Simulation summary

Calculations on tetragonal V4WMn (I-4m2) with HSE06 hybrid DFT yield a net spin moment of 0.28 μ_B/atom. With r2SCAN+D4, we obtain for trigonal CuSrLiF6 (P312) a cell volume per atom of 13.0 Å³ per atom. Calculations on tetragonal NiRhLa2B2N2 (P-4m2) with MS0 yield a cell volume per atom of 13.3 Å³ per atom. With r2SCAN+SOC, we obtain for monoclinic NbRb2CsSe3Te (Cm) (+3% uniaxial strain along [010]) a total energy per atom referenced to zero strain of 1.475 meV/atom and a uniaxial stress σ (positive in tension) of 0.374 GPa. With GGA-PBEsol, we obtain for delafossite GaCuO2 (R-3m) (at 5 GPa) a static dielectric constant of 10.3. Calculations on tetragonal CaLi2OTe (P4/mmm) with HSE06 hybrid DFT yield a calculated minimum direct energy gap of 3.061 eV. Calculations on LaBi2O4Br (P4/mmm) (-0.8% uniaxial strain along [100]) with r2SCAN+D3(BJ)-ATM yield a total energy per atom referenced to zero strain of 0.438 meV/atom and a uniaxial stress σ (positive in tension) of -0.951 GPa. With SevenNet-l3i5+D3(BJ) (machine-learned potential), we obtain for Hf2SiGeO8 (C222) a B0 of 200 GPa. With optB88-vdW, we obtain for tetragonal AgLi2NaI4 (I-42m) a calculated band gap of 3.03 eV. Calculations on Sc6Cr2InS3 (C2/m) with MACE-MPA-0 (machine-learned potential) (remark: not the ground state) yield a B0 of 61 GPa. Calculations on tetragonal Sn2CdBeAs4 (I-4) with PET-OMat-S+D3(BJ) (machine-learned potential) yield a Voigt–Reuss–Hill shear modulus of 27.92 GPa, a Young's modulus E in the Hill approximation of 72.41 GPa, an elastic stiffness coefficient c11 of 81.38 GPa, an elastic stiffness coefficient c12 of 49.00 GPa, an elastic stiffness coefficient c13 of 46.44 GPa and an elastic stiffness coefficient c33 of 87.80 GPa. With GGA-PBEsol, we obtain for monoclinic Au2ThRb2Te4 (C2/m) (on the lattice of K2ThAu2Te4) a mean nearest-neighbor separation of 2.938 Å. With GGA-PBEsol, we obtain for tetragonal Mg2NaRbP2 (P4mm) a me* of 0.19 m_e. With HSE06 hybrid DFT, we obtain for trigonal MnGe2SeTe2 (P3m1) (remark: not the ground state; doubtful: the gap is so narrow that the bands may be inverted) a hole effective mass mh* harmonically averaged over directions of 0.647 m_e. With HISS, we obtain for orthorhombic TaGa2AsO8 (Cmmm) a calculated minimum direct energy gap of 4.147 eV. With GGA-PBEsol, we obtain for orthorhombic Ga2O3 (Pbcn) (-2% uniaxial strain along [001]) a total energy per atom referenced to zero strain of 3.445 meV/atom and a uniaxial stress σ (positive in tension) of -5.895 GPa. Calculations on rhombohedral Sb2Se2Te (R-3m) (+1.5% shear strain between [11-20] and [0001]) with rVV10 (remark: without LO-TO splitting) yield a maximum zone-center phonon frequency (no LO-TO splitting) of 178 cm^-1. With BLYP+SOC, we obtain for FeNi5 (P4/mmm) a net spin moment of 0.92 μ_B/atom. With r2SCAN meta-GGA, we obtain for γ′-Co3Ti (+2.4% biaxial strain in the (110) plane, other dimensions held) (remark: doubtful) a mean nearest-neighbor separation of 2.536 Å, a smallest first-neighbour distance of cobalt of 2.536 Å and a d_max from Co to its first coordination shell of 2.597 Å. Calculations on tetragonal PdCoP (P4/nmm) with mBEEF yield a calculated band gap of 0.00 eV. With GGA-PBEsol, we obtain for SrCaAl4O8 (F-43m) an elastic stiffness coefficient c44 of 73.27 GPa, a Poisson's ratio (Hill) of 0.385, a vL (polycrystal) of 7.520 km/s, a transverse wave speed cT in a polycrystalline solid of 3.252 km/s and a Debye temperature from elastic constants of 489.1 K. With GGA-PBEsol, we obtain for WC-type RuB a ρab (phonon-limited, 300 K) of 4.730 μΩ cm, a c-axis electron-phonon resistivity at 300 K of 17.35 μΩ cm, an EPC constant λ of 0.222 and an electron mean free path at 300 K of 17.61 nm. Calculations on orthorhombic NiCu3La6 (Amm2) (+1% uniaxial strain along [010]) with PET-OMAD-S (machine-learned potential) yield a total energy per atom referenced to zero strain of 0.288 meV/atom and a uniaxial stress σ (positive in tension) of 0.384 GPa. With GGA-PBEsol, we obtain for rhombohedral Ge3SiO8 (R-3) a frequency of the lowest Γ-point optical mode (negative values denote imaginary frequencies) of 177.8 cm^-1, a directionally averaged lattice thermal conductivity κL at 300 K of 14.54 W/(m·K), a κL perpendicular to c at 300 K of 15.03 W/(m·K), a c-axis lattice thermal conductivity at 300 K of 13.55 W/(m·K) and an isotropic average of the lattice thermal conductivity tensor at 300 K in the absence of isotopic disorder of 14.99 W/(m·K).